First-principles data

MgPb4SSe4 [I4/m, No. 87]; r²SCAN; direction-averaged hole mass mh (harmonic mean): 0.225 m_0
chalcopyrite CuGaSe2 [I-42d], -0.8% biaxial strain in the (110) plane; HSE; E_onset (α = 10 μm⁻¹): 2.782 eV; reflectance R at λ = 589 nm: 23.52 %; real part of the complex refractive index at 589 nm: 2.871; imaginary part of the refractive index at 589 nm: 0.177; real part of the complex refractive index at 193 nm: 2.514; imaginary part of the refractive index at 193 nm: 1.750; vs lab value: unstrained CuGaSe2 (I-42d): refractive index 2.74 (single crystal, at 2480 nm, at 0.5 eV)
Ag4MgS8Si2Zn [Amm2, No. 38]; r²SCAN; effective mass of electrons: 0.24 m_0
Hf2CSb [P63/mmc]; r²SCAN; heat of formation: -0.86 eV per atom
LaRu12 [I4/mmm, No. 139], on the lattice of LaFe12; GGA-PBEsol; D(E) averaged from about 0.4 eV below to about 0.4 eV above EF: 0.973 states/eV per atom
CaGa6Pt [P4/mmm, No. 123]; r2SCAN+rVV10 (remark: doubtful: it includes the strain energy of another functional's geometry); heat of formation: -0.52 eV per atom
Cl5CsFTcTl [P42mc, No. 105]; r²SCAN; calculated energy band gap: 0.00 eV
AsCd6Cs3P5Rb3 [P31m, No. 157], -2.25% uniaxial strain along [1-100], other dimensions held; HSE; mean nearest-neighbor separation: 2.938 Å; shortest Cs–neighbor distance in the first coordination shell: 3.827 Å; longest Cs bond length in the first coordination shell: 3.917 Å
ordered Sn0.5625Si0.4375 [P3m1, No. 156], +0.75% biaxial strain in the (0001) plane; GFN1-xTB (tight binding); strain-induced change in total energy: 0.509 meV atom⁻¹; mean biaxial stress (tension positive): 0.539 GPa
ε1-Cu3Ge [Pmmn, No. 59], +2.4% uniaxial strain along [010]; MS-PBEl; D(E) averaged from about 0.2 eV below to about 0.2 eV above EF: 0.266 states/eV per atom
BaSrInVO6 [F-43m]; r²SCAN; effective mass of electrons: 2.33 m_0
Y4HfZr3O14 [R-3m], -3% biaxial strain in the (0001) plane; r²SCAN; volume per atom: 12.6 Å3/atom